Formula & Space group & System & Functional & Remark & Result \\
\hline
monoclinic Sr₂CdGeN & P2₁/m, #11 & -2% biaxial strain in the (001) plane & HSE & doubtful & strain energy Es 6.455 meV atom⁻¹ \\
Ta5W4Mo & P4/mmm & +3% uniaxial strain along [110] & EAM (force field) & - & strain energy Es 12.70 meV atom⁻¹; applied uniaxial stress (σ > 0 for tension) 8.151 GPa \\
rhombohedral Ag₃Mn₃VS₈ & R-3m, #166 & +1.5% biaxial strain in the (0001) plane & SevenNet-l3i5 (machine-learned potential) & - & strain energy Es 2.346 meV atom⁻¹; mean in-plane stress σ∥ (positive = tensile) 1.340 GPa \\
monoclinic Sr₂GaP₂O₈F₂ & P2₁/c, #14 & -0.75% biaxial strain in the (001) plane & r²SCAN & - & strain energy Es 0.697 meV atom⁻¹; mean in-plane stress σ∥ (positive = tensile) -1.184 GPa \\
B19 MoRh & Pmma & +2.4% uniaxial strain along [100], other dimensions held & PET-MAD-S 1.6 (machine-learned potential) & - & strain energy Es 11.17 meV atom⁻¹; applied uniaxial stress (σ > 0 for tension) 10.12 GPa \\
rhombohedral Pb₃Cd₂Se₅ & R-3m, #166 & +1% uniaxial strain along [11-20] & SevenNet-0 (machine-learned potential) & - & strain energy Es 0.336 meV atom⁻¹; applied uniaxial stress (σ > 0 for tension) 0.395 GPa \\
TiNiAl6 & C2 & -0.8% uniaxial strain along [100] & MEAM (force field) & - & strain energy Es 0.301 meV atom⁻¹; applied uniaxial stress (σ > 0 for tension) -0.809 GPa \\
tetragonal NaCu₂VS₄ & P-42m, #111 & +2.4% uniaxial strain along [110], other dimensions held & r²SCAN & - & strain energy Es 2.373 meV atom⁻¹; applied uniaxial stress (σ > 0 for tension) 1.410 GPa \\
tetragonal ordered Si₀.₅Sn₀.₅ & P4₁22, #91 & +5.4% shear strain between [100] and [001] & rVV10 & - & strain energy Es 8.938 meV atom⁻¹; shearing stress (τ) 1.923 GPa \\
monoclinic YCuSnS₃ & P2₁/m, #11 & +3% biaxial strain in the (001) plane, other dimensions held & r²SCAN & - & strain energy Es 12.37 meV atom⁻¹; mean in-plane stress σ∥ (positive = tensile) 2.794 GPa \\
tetragonal RhSn₂ & I4/mcm, #140 & -1% biaxial strain in the (001) plane & MACE-MPA-0 (machine-learned potential) & - & strain energy Es 3.045 meV atom⁻¹; mean in-plane stress σ∥ (positive = tensile) -2.465 GPa \\
orthorhombic ordered HgSe₀.₁₂₅Te₀.₈₇₅ & Pmm2, #25 & +2.4% biaxial strain in the (001) plane & GGA-PBEsol & - & strain energy Es 4.047 meV atom⁻¹; mean in-plane stress σ∥ (positive = tensile) 0.830 GPa \\